DFT results

Formula  Space group  Method  Result
Zr6NiBr15  Im-3m  r²SCAN+rVV10  formation enthalpy -1.52 eV atom⁻¹
PaAg2Rb2Se4  C2/m  DFT-HSE06  calculated band gap E_g 2.00 eV